crystal & case & theory & remark & result \\
\hline
a-GaZnO (Ga:Zn = 1:5) & Zn atom (with a share of the trapped electrons; neighbours O at 1.99, 1.99 and 2.00 Å; nearest metal Ga at 2.38 Å; 2.64 Å from the defect) at an O vacancy holding one H (charge -1; as H on metal; the missing O was bonded to 1 Ga and 3 Zn; nearest metals Ga at 1.7 Å, Zn at 1.8 Å, Zn at 2.3 Å, Zn at 2.6 Å and Zn at 3.1 Å) & LAK on r²SCAN geometries & such values missed their lab check; a learned potential made the glass; it may ionize in a larger cell; metals trap two of the electrons, and in HSE06 such forms are almost never as stable as charge +1 & zinc-67 quadrupolar coupling C_Q -10.6 MHz; quadrupolar asymmetry parameter ηQ 0.54 \\
a-InZnO (In:Zn = 1:2) & Zn atom (bonded to 4 O; 3.26 Å from the defect) at interstitial H (charge -1; as H on metal; nearest metals Zn at 1.8 Å, In at 2.0 Å, Zn at 2.8 Å, Zn at 3.0 Å and In at 3.0 Å) & LAK on r²SCAN geometries & such values missed their lab check; a learned potential made the glass; usually not the lowest form at this charge & zinc-67 quadrupolar coupling C_Q 23.4 MHz \\
amorphous In-Ga-Zn-O (In:Ga:Zn = 4:1:1) & Zn atom (neighbours O at 1.98, 1.98, 2.03 and 2.05 Å; nearest metal Zn at 3.04 Å; 2.46 Å from the defect) at an O vacancy (charge +2; the missing O was bonded to 3 In and 2 Zn; nearest metals In at 2.3 Å, Zn at 2.5 Å, In at 2.5 Å, Zn at 2.5 Å and In at 2.6 Å) & DFT (r2SCAN) & such values missed their lab check; a learned potential made the glass; includes a lasting rearrangement of the glass & zinc-67 quadrupolar coupling C_Q 17.2 MHz; quadrupolar asymmetry parameter ηQ 0.65 \\
a-InZnO (In:Zn = 1:5) & Zn atom (bonded to 4 O; 3.83 Å from the defect) at interstitial H (charge +1; as a hydroxyl; nearest metals Zn at 2.3 Å, Zn at 2.3 Å, Zn at 2.6 Å, Zn at 2.6 Å and Zn at 2.7 Å) & HSE06 on r²SCAN geometries & such values missed their lab check; a learned potential made the glass & zinc-67 quadrupolar coupling C_Q 6.0 MHz \\
amorphous In-Zn oxide (In:Zn = 1:3) & Zn atom (with a share of the trapped electrons; neighbours O at 2.03 and 2.10 Å; H at 1.58 Å; nearest metal Zn at 2.66 Å; 1.28 Å from the defect) at an O vacancy holding one H (charge -1; as H on metal; the missing O was bonded to 1 In and 3 Zn; nearest metals Zn at 1.3 Å, In at 2.0 Å, Zn at 2.1 Å, Zn at 2.3 Å and Zn at 3.1 Å) & DFT (r2SCAN) & such values missed their lab check; a learned potential made the glass; it may ionize in a larger cell; metals trap two of the electrons, and in HSE06 such forms are almost never as stable as charge +1 & zinc-67 quadrupolar coupling C_Q -26.3 MHz; quadrupolar asymmetry parameter ηQ 0.76 \\
amorphous In-Ga-Zn-O (In:Ga:Zn = 2:3:1) & Zn atom (bonded to 4 O at 1.94 to 2.01 Å), defect-free, quenched sample 8 & LAK on r²SCAN geometries & such values missed their lab check; a learned potential made the glass & zinc-67 quadrupolar coupling C_Q 15.4 MHz \\
amorphous In-Ga-Zn-O (In:Ga:Zn = 2:1:3) & Zn atom (bonded to 4 O; 2.90 Å from the defect) at interstitial H (charge +1; as a hydroxyl; nearest metals Zn at 2.4 Å, In at 2.7 Å, In at 2.7 Å, Zn at 2.9 Å and Zn at 3.0 Å) & DFT (r2SCAN) & such values missed their lab check; a learned potential made the glass; the sign means little, as η is near 1 & zinc-67 quadrupolar coupling C_Q 32.1 MHz; quadrupolar asymmetry parameter ηQ 0.91 \\
amorphous Ga-Zn oxide (Ga:Zn = 1:2) & Zn atom (bonded to 5 O; 3.87 Å from the defect) at an O vacancy (charge +2; the missing O was bonded to 1 Ga and 3 Zn; nearest metals Zn at 2.1 Å, Zn at 2.3 Å, Zn at 2.5 Å, Ga at 3.1 Å and Zn at 3.3 Å) & DFT (r2SCAN) & such values missed their lab check; a learned potential made the glass; includes a lasting rearrangement of the glass; the sign means little, as η is near 1 & zinc-67 quadrupolar coupling C_Q -23.4 MHz; quadrupolar asymmetry parameter ηQ 0.94 \\
amorphous In-Ga-Zn-O (In:Ga:Zn = 1:3:6) & Zn atom (bonded to 4 O at 1.88 to 2.00 Å), defect-free, quenched sample 5 & LAK on r²SCAN geometries & such values missed their lab check; a learned potential made the glass & zinc-67 quadrupolar coupling C_Q -18.9 MHz \\
a-GaZnO (Ga:Zn = 1:1) & Zn atom (bonded to 5 O at 1.94 to 2.16 Å), defect-free, quenched sample 8 & r²SCAN with semicore states & such values missed their lab check; a learned potential made the glass & zinc-67 quadrupolar coupling C_Q 19.8 MHz \\
a-InZnO (In:Zn = 2:1) & Zn atom (bonded to 4 O; 3.83 Å from the defect) at an O vacancy with one H 2.7 Å away (charge -1; as H on metal; the missing O was bonded to 3 In and 1 Zn; the metals nearest to the vacant site are In at 1.5 Å, In at 2.1 Å, Zn at 2.2 Å, In at 2.4 Å and In at 3.7 Å) & LAK on r²SCAN geometries & such values missed their lab check; a learned potential made the glass; it may ionize in a larger cell; metals trap two of the electrons, and in HSE06 such forms are almost never as stable as charge +1 & zinc-67 quadrupolar coupling C_Q 10.7 MHz \\
a-GaZnO (Ga:Zn = 5:1) & Zn atom (bonded to 5 O; 3.63 Å from the defect) at an O vacancy holding one H (charge +1; as H on metal; the missing O was bonded to 3 Ga; nearest metals Ga at 1.8 Å, Ga at 2.1 Å, Ga at 2.9 Å, Ga at 3.1 Å and Ga at 3.7 Å) & DFT (r2SCAN) & such values missed their lab check; a learned potential made the glass; includes a lasting rearrangement of the glass & zinc-67 quadrupolar coupling C_Q 19.5 MHz; quadrupolar asymmetry parameter ηQ 0.83 \\